Simulation summary

r2SCAN+rVV10 run on hydroxylated low-cristobalite SiO₂(101) with 4.9 non-geminal silanols per nm², etch step (*O)2(*S)SiF + HF(g) → (*O)(*S)SiF2 + *OH (HF breaking the Si-O back bond; S in place of one of the site's O neighbours), surface area of 1.63 nm² per cell finished: silicon-fluorine distance in the transition-state geometry, for the bond that forms = 1.89 Å, oxygen-hydrogen distance in the transition-state geometry, for the bond that forms = 1.14 Å, fluorine-hydrogen distance in the transition-state geometry, for the bond that breaks = 1.24 Å, silicon-oxygen distance in the transition-state geometry, for the bond that breaks = 1.75 Å, minimum possible magnitude of the TS imaginary frequency = 691 cm-1